{"formula": "H-doped perovskite SrHfO3 (2 interstitial H, 1 Sr-site vacancy in 8 formula units)", "case": "lowest arrangement found, stress-free, space group Pm, pseudocubic axes a ≤ b ≤ c", "xc": "PBEsol", "remark": "not checked against measurements; includes local shifts around the defects", "average a-axis polar displacement of hafnium atoms [angstrom]": 0.050, "average polar displacement of Hf along b [angstrom]": 0.000, "mean polar off-centring of hafnium along the c axis [angstrom]": 0.011, "ionic polarization P_ion (nominal charges) [μC/cm²]": 6.7}